Calculated properties

We ran PET-MAD-S 1.6 (machine-learned potential) on GaKSe2 (space group I4/mcm) (remark: without LO-TO splitting) and found that its highest zone-center phonon is 275 cm⁻¹.
When AuGe2Zr (space group P4/nmm) (on the lattice of ZrCuGe2) is calculated with r2SCAN (remark: without LO-TO splitting), the highest zone-center phonon is 258 cm⁻¹.
We ran PET-OMat-S (machine-learned potential) on GaMn5 (space group Cmmm) (remark: without LO-TO splitting) and found that its highest zone-center phonon is 278 cm⁻¹.
We ran HSE06 on GaNb4Si (space group I422) (remark: without LO-TO splitting) and found that its highest zone-center phonon is 391 cm⁻¹.
When MoSe8TiW2 (space group Pmm2) (+1.5% shear strain between [010] and [100]) is calculated with GFN1-xTB (tight binding) (remark: doubtful: it relaxed to a cell whose proportions differ from the given one's by over 8%; without LO-TO splitting), the highest zone-center phonon is 301 cm⁻¹.
We ran PBEsol on Ca2GeO6Ti (space group Fm-3m) (remark: without LO-TO splitting) and found that its highest zone-center phonon is 878 cm⁻¹.
We ran PBEsol on Cu2Sc3Zn3 (space group P-62m) (remark: without LO-TO splitting) and found that its highest zone-center phonon is 235 cm⁻¹.
When CuEu2Zn (space group R3m) is calculated with r²SCAN+D3(BJ) (remark: without LO-TO splitting), the highest zone-center phonon is 199 cm⁻¹.